r2SCAN meta-GGA run on InGaZnO4 in the amorphous phase, Zn atom (bonded to 4 O; 2.99 Å from the defect) at an O vacancy (charge +2; the missing O was bonded to 1 In, 1 Ga and 1 Zn; nearest metals In at 1.7 Å, Zn at 2.1 Å, Zn at 3.0 Å, Ga at 3.1 Å and Ga at 3.4 Å) (remark: such values missed their lab check; a learned potential made the glass; includes a lasting rearrangement of the glass) finished: electric quadrupole interaction constant C_Q(⁶⁷Zn) = 22.2 MHz, quadrupolar asymmetry parameter η_Q = 0.86